First-principles data

Compound  Symmetry  Case  Method  Remark  Axial ⁹¹Zr hyperfine coupling b (A∥ = a + 2b) [MHz]
monoclinic ZrO2  P21/c  Sr on Zr's site next to Ta on Zr's site, charge -2, spin 1/2, about C1 symmetry, nucleus: Zr with 7 O at 1.99 to 2.32 Å, 3.92 Å from the atom with the most spin  PBEsol on HSE06 geometries  hardly checked against measurements for such a metal; the isotropic part lacks core polarization  1.93